First-principles data

We ran DFT-r2SCAN on Fe12Ir2AlSn in P2/m and found that its avg. distance from Al to its 8 NNs is 2.549 Å and its avg. distance from Sn to its 8 NNs is 2.617 Å.